Calculated properties

With DFT (r2SCAN), we obtain for tetragonal V4Mn5Fe (P4/mmm, no. 123) a mean Bader basin volume (V) of 11.5 Å³, a mean Bader basin volume (Mn) of 14.3 Å³ and a mean Bader basin volume (Fe) of 13.6 Å³.
Calculations on trigonal Sr2PtSn6 (P-3m1, no. 164) with DFT (r2SCAN) yield a reflectance (450 nm) of 62 %, a reflectance (550 nm) of 61 %, a reflectance (633 nm) of 60 % and a reflectance (650 nm) of 60 %.
With r2SCAN+rVV10, we obtain for Ag2ZnBr2Cl2 (Pmn21) an energy above hull of 54 meV/atom, a cohesive energy of 2.75 eV/atom and a density of 4.68 g/cm³.
Calculations on monoclinic Hg2O(NO3) (P21/c, no. 14) with r2SCAN+rVV10 yield an elastic constant (C44) of 11.1 GPa, an elastic constant (C55) of 19.6 GPa, an elastic constant (C66) of 7.5 GPa, an elastic constant (C15) of -16.7 GPa, an elastic constant (C25) of -12.5 GPa and an elastic constant (C35) of -12.8 GPa.
Calculations on rhombohedral Na2Pd3In (R-3m, no. 166) with DFT (r2SCAN) yield a unscreened plasma energy of free electrons of 4.81 eV, a least unscreened plasma energy over polarisations of 4.17 eV, a lowest plasmon of 7.32 eV, a plasmonic quality −ε1/ε2 at 633 nm of 0.47, a sunlight absorbed by an opaque piece of 38 % and a daylight through a 10 nm film of 32 %.
Calculations on tetragonal WRu2Pt (P4/mmm, no. 123) with DFT (r2SCAN) yield a volume of 14.4 Å³/atom.
Calculations on monoclinic MnVO4 (C2/m, no. 12) with r2SCAN+U shifted to the HSE06 gap yield a refractive index at 589 nm (along c) of 2.25, a refractive index at 589 nm (along b) of 2.43 and a refractive index at 589 nm (perpendicular to the bc plane) of 2.45.
With hybrid DFT (HSE06), we obtain for K2CmF7 (C2/c) a theoretical least direct gap of 1.00 eV and a theoretical band gap with spin-orbit coupling of 1.02 eV.